Simulation summary

At the r2SCAN level, Ba2 Cu1 Ga1 Zn6 (space group R-3m) shows a lightness in the CIE L*a*b* color space of 82, a redness (a*) of -2, a b* value of 0.00 and a CIELAB chroma C* of 2.